DFT results

When a slab cut parallel to the (100) plane of GaAu4Hf (~7 Å thick ({110} of the parent tetragonal lattice), outermost Au replaced by Pd) is calculated with DFT-r2SCAN, the density of states within about 0.2 eV of the Fermi level is 0.442 states/eV per atom.

When a (0 1 0)-oriented MoTaSi surface in #46 (thickness t = 6.0 Å) is calculated with DFT-r2SCAN, the work function is 4.0 eV.

We ran r2SCAN+SOC on Sn substituting for Sb in Ti4C2SbP in P-6m2 (1 in 4) and found that its substitution energy is -0.2 eV.

We ran DFT-r2SCAN on a neutral Ta vacancy in TaRu3 in P63/mmc (24-atom cell, Ru-rich) and found that its formation energy is 3.0 eV.

We ran DFT-r2SCAN on orthorhombic perovskite AlScO3 and found that its calculated band gap is 5.2 eV.

We ran DFT-r2SCAN on SnAu8Ca2 in #2 and found that its density of states within about 0.4 eV of the Fermi level is 0.319 states/eV per atom.

We ran DFT-PBEsol on a slab cut parallel to the (001) plane of In2RhBa (~8 Å thick, outermost In replaced by Ga) and found that its work function is 3.6 eV.

When a (1 1 0)-oriented WVGeSi3 surface in #99 (thickness t = 11.3 Å) is calculated with r2SCAN+SOC, the density of states within about 0.2 eV of the Fermi level is 0.565 states/eV per atom.

When CoTi3Hf3Sb2 in #189 is calculated with optB88-vdW, the formation energy is -0.4 eV/atom.

We ran DFT-HSE06 on TaV5W4 in P4/mmm (remark: doubtful: it includes the strain energy of another functional's geometry) and found that its formation energy is -0.1 eV/atom.

We ran DFT-HSE06 on a slab cut parallel to the (010) plane of Cu2SiS3 (film thickness ~11 Å, plane indexed on the ordered lattice, Se replacing the outermost S atoms) and found that its ionization potential is 5.1 eV.

When TiSbSe in #71 is calculated with DFT-r2SCAN, the volume is 21 Å³/atom.

We ran r2SCAN+rVV10 on a (0 0 1)-oriented CrSr2N3 surface in #2 (thickness t = 12.1 Å) and found that its ionization potential is 3.4 eV.

We ran r2SCAN0 on a Sn substitutional on Si (site 2 of 2) in Y2Mg3Si3N8 in #6 (1 out of 6) and found that its calculated widest gap near the Fermi level is 3.369 eV and its calculated gap between filled and empty levels is 3.369 eV.

We ran DFT-HSE06 on a (10-10)-oriented Al3AuY3Ge2 surface in #189 (thickness t = 6.0 Å) (remark: doubtful: it includes the strain energy of another functional's geometry) and found that its surface energy is 1.1 J/m2.

We ran DFT-PBEsol on the (010) surface of W3B in Cmcm (9.2 Å film) and found that its surface energy is 3.4 J/m2.

When a neutral Ni vacancy (site 2 of 2) in Ni2Nb in #194 (36-atom supercell, Ni-rich conditions) is calculated with DFT-PBEsol, the formation energy is 2.2 eV.

We ran DFT-r2SCAN on a (1 1 0)-oriented Sn2Au2PdSb2 surface in #12 (thickness t = 7.9 Å) and found that its mean distance to the nearest neighbour is 2.702 Å, its distance between the film's outermost nuclei is 6.299 Å and its shortest distance between two atoms is 2.678 Å.

We ran AM05 on the (101) surface of InGa2Te4 in I-42m (10.9 Å film) and found that its electron affinity is 4.5 eV.

When an Al substitutional on Ni (next to 6 Cu and 6 Ni) in Cu2NiCo in #156 (12.5% Al doping) is calculated with DFT-HSE06 (remark: doubtful: the cell isn't fully relaxed), the density of states within about 0.4 eV of the Fermi level is 0.298 states/eV per atom, the spin polarisation near the Fermi level is -5.83 %, the net spin moment of the cell is 19 μB and the largest spin moment on one atom is 2.136 μB.

We ran DFT-PBEsol on Al2In2PAs3 in #35 and found that its electron effective mass is 0.08 m_e.

When B substituting for C in GeSiCSn in I212121 (1 in 8) is calculated with DFT-r2SCAN, the lattice constant a is 5.179 Å, the lattice constant b is 5.331 Å, the lattice constant c is 10.50 Å, the mean distance from the doped site to its 2 nearest neighbours is 2.028 Å and the change in volume per atom is 1.082 %.

We ran DFT-PBEsol on GaFe6Si in #123 and found that its magnetic moment is 1.3 μB/atom.

We ran PET-OMAD-S (machine-learned potential) on Nb3Ta5Sc in #44 and found that its volume is 18 Å³/atom.